First-principles data

Crystal; System; Functional; Remark; Arrhenius activation energy of molecular desorption at 250 °C [eV]; log10 k_des (k_des in s⁻¹) for desorption of the intact molecule at 150 °C; log10 k_des (k_des in s⁻¹) for desorption of the intact molecule at 250 °C; log10 k_des (k_des in s⁻¹) for desorption of the intact molecule at 350 °C
a-SiO₂ slab with 4.1 surface OH per nm²; "bis(cyclopentadienyl)dimethylhafnium adsorbed on a full inhibitor layer of acetic acid (bound by AcOH + OH* → C2H3O2* + H2O; 3.4 per nm²), simulation cell cross-section 1.45 nm²"; transition-state theory on HSE06-D3(BJ)//r2SCAN+rVV10; "not checked against measurements; one patch of a glass that a learned potential made; the slab has a lower form; with estimated vibrations"; 0.69; 9.6; 11.2; 12.2